Computed values

crystal, space group, case, theory, cell volume per atom [Å³/atom]
Ga3N2P, P3m1, -1.2% biaxial strain in the (0001) plane, GGA-PBEsol, 13.7
orthorhombic Cr1 N2 W1, Pmm2, uniaxial strain ∥ [010]: +1%, MACE-MPA-0 (machine-learned potential), 9.1